DFT results

## amorphous InGaZnO4 quenched at 3 K/ps, O atom (bonded to 3 In and 1 Ga; to 2 In and 1 Ga without the defect; 3.62 Å from the defect) at an O vacancy (charge 0; the missing O was bonded to 2 Ga and 1 Zn; nearest metals Zn at 1.4 Å, Ga at 1.6 Å, Ga at 2.6 Å, Ga at 3.2 Å and Zn at 3.5 Å)
LAK on r²SCAN geometries results
remark: such values missed their lab check; a learned potential made the glass
quadrupole coupling C_Q of ¹⁷O: 3.47 MHz